## ordered GaP0.5Sb0.25As0.25 in Cm, 1:1 superlattice
DFT (r2SCAN) results
density ρ: 4.880 g/cm³
mean nearest-neighbour (NN) spacing: 2.415 Å
unit cell dimension a: 14.90 Å
unit-cell parameter b: 4.000 Å
c-axis lattice parameter: 6.930 Å
∠(a, c) of the conventional cell: 117.7 deg

## NiSnBiSb in Pm, 1:1 superlattice
DFT (r2SCAN) results
density ρ: 7.155 g/cm³
mean nearest-neighbour (NN) spacing: 2.590 Å
unit cell dimension a: 7.306 Å
unit-cell parameter b: 4.204 Å
c-axis lattice parameter: 7.678 Å
∠(a, c) of the conventional cell: 90.21 deg

## TaCo2 in Fd-3m
DFT-PBEsol results
density ρ: 13.54 g/cm³
mean nearest-neighbour (NN) spacing: 2.484 Å
unit cell dimension a: 6.643 Å
mean interatomic distance between cobalt and its 6 nearest neighbouring atoms: 2.349 Å
experiment: a = 6.752 Å (C15); TaCo2 (α, MgZn2 type, P63/mmc): density 12.73 g/cm³ (X-ray density, X-ray diffraction)

## ZrSnPt2S2Se6 in Pm, 2:2 superlattice
r2SCAN+D3(BJ) results
density ρ: 6.878 g/cm³
mean nearest-neighbour (NN) spacing: 2.501 Å
unit cell dimension a: 6.288 Å
unit-cell parameter b: 3.728 Å
c-axis lattice parameter: 23.51 Å
∠(a, c) of the conventional cell: 94.49 deg

## Hf4CuZnGa2 in R-3m
DFT (r2SCAN) results
density ρ: 11.63 g/cm³
mean nearest-neighbour (NN) spacing: 2.814 Å
unit cell dimension a: 4.628 Å
c-axis lattice parameter: 22.68 Å
mean interatomic distance between hafnium and its 8 nearest neighbouring atoms: 2.835 Å

## ordered TaZrInAl0.5Ga0.5 in P4mm, 1:1 superlattice
DFT (r2SCAN) results
density ρ: 9.493 g/cm³
mean nearest-neighbour (NN) spacing: 2.888 Å
unit cell dimension a: 2.997 Å
c-axis lattice parameter: 16.95 Å
mean interatomic distance between aluminum and its 12 nearest neighbouring atoms: 2.922 Å
mean interatomic distance between gallium and its 12 nearest neighbouring atoms: 2.898 Å

## ordered NiZr0.5Ti0.5 in P-1, 4:4 superlattice
DFT-PBEsol results
density ρ: 7.214 g/cm³
mean nearest-neighbour (NN) spacing: 2.537 Å
unit cell dimension a: 3.105 Å
unit-cell parameter b: 5.033 Å
c-axis lattice parameter: 15.86 Å
mean interatomic distance between titanium and its 7 nearest neighbouring atoms: 2.565 Å

## ordered Mo0.5W0.5N in P-6m2, 1:1 superlattice
DFT (r2SCAN) results
density ρ: 12.52 g/cm³
mean nearest-neighbour (NN) spacing: 2.174 Å
unit cell dimension a: 2.864 Å
c-axis lattice parameter: 5.749 Å
mean interatomic distance between tungsten and its 6 nearest neighbouring atoms: 2.157 Å
mean interatomic distance between molybdenum and its 6 nearest neighbouring atoms: 2.226 Å

## Y8ON in C2, 1:1 superlattice
DFT (r2SCAN) results
density ρ: 4.170 g/cm³
mean nearest-neighbour (NN) spacing: 2.192 Å
unit cell dimension a: 11.72 Å
unit-cell parameter b: 5.359 Å
c-axis lattice parameter: 10.54 Å
∠(a, c) of the conventional cell: 116.8 deg

## Ag5Pd5Sn2 in Pmmm, 1:1 superlattice
DFT (r2SCAN) results
density ρ: 10.77 g/cm³
mean nearest-neighbour (NN) spacing: 2.805 Å
unit cell dimension a: 4.076 Å
unit-cell parameter b: 4.152 Å
c-axis lattice parameter: 11.92 Å
mean interatomic distance between palladium and its 12 nearest neighbouring atoms: 2.876 Å

## PdAg2Au2 in Pmmn, 2:2 superlattice
DFT (r2SCAN) results
density ρ: 14.13 g/cm³
mean nearest-neighbour (NN) spacing: 2.814 Å
unit cell dimension a: 2.900 Å
unit-cell parameter b: 14.24 Å
c-axis lattice parameter: 8.146 Å
mean interatomic distance between gold and its 12 nearest neighbouring atoms: 2.884 Å

## Sn3SSeTe in Imm2
DFT (r2SCAN) results
density ρ: 5.743 g/cm³
mean nearest-neighbour (NN) spacing: 2.864 Å
unit cell dimension a: 4.247 Å
unit-cell parameter b: 6.123 Å
c-axis lattice parameter: 13.23 Å
mean interatomic distance between tin and its 6 nearest neighbouring atoms: 3.073 Å